Computed values

MnP-type tungsten phosphide
functional: r2SCAN meta-GGA
density of states within about 0.2 eV of the Fermi level: 0.365 states/eV per atom